amorphous oxide with a metal composition of In:Ga:Zn = 1:3:6, O atom (bonded to 1 Ga and 3 Zn at 1.83 to 2.40 Å), quenched structure 5, no defects | r2SCAN with semicore states (remark: such values missed their lab check; a learned potential made the glass) | quadrupole coupling C_Q of ¹⁷O 3.23 MHz
amorphous oxide with a metal composition of In:Ga:Zn = 2:1:3, O atom (bonded to 1 In, 1 Ga and 2 Zn; 2.82 Å from the defect) at interstitial H (charge -1; as H on metal; nearest metals Zn at 1.7 Å, Zn at 1.7 Å, Zn at 2.5 Å, Zn at 2.7 Å and In at 3.0 Å) | LAK on r2SCAN geometries (remark: such values missed their lab check; a learned potential made the glass; usually not the lowest form at this charge; includes a lasting rearrangement of the glass) | quadrupole coupling C_Q of ¹⁷O 1.72 MHz
amorphous oxide with a metal composition of In:Ga:Zn = 10:1:1, O atom (bonded to 3 In and 1 Zn; 3.73 Å from the defect) at interstitial H (charge +1; as a hydroxyl; nearest metals In at 2.6 Å, In at 2.6 Å, Zn at 2.7 Å, In at 2.8 Å and In at 3.3 Å) | HSE06 on r2SCAN geometries (remark: such values missed their lab check; a learned potential made the glass) | quadrupole coupling C_Q of ¹⁷O 2.46 MHz
low-density a-InGaZnO4 (ρ = 4.75 g/cm³), O atom (bonded to 1 In, 1 Ga and 1 Zn; 2.64 Å from the defect) at an O vacancy with one H 4.1 Å away (charge +1; as H on metal; the missing O was bonded to 2 Ga and 1 Zn; the metals nearest to the vacant site are Zn at 2.0 Å, Ga at 2.5 Å, Ga at 3.3 Å, In at 3.6 Å and In at 3.7 Å) | r2SCAN (remark: such values missed their lab check; a learned potential made the glass; includes a lasting rearrangement of the glass) | quadrupole coupling C_Q of ¹⁷O 5.40 MHz | field-gradient asymmetry η 0.81